crystal; space group; method; r2SCAN gap without the coupling [eV]
Mg2Al2S5; P-3m1, trigonal; DFT-r2SCAN; 2.47
CaSi(PO4)2; P-3; DFT-r2SCAN; 6.79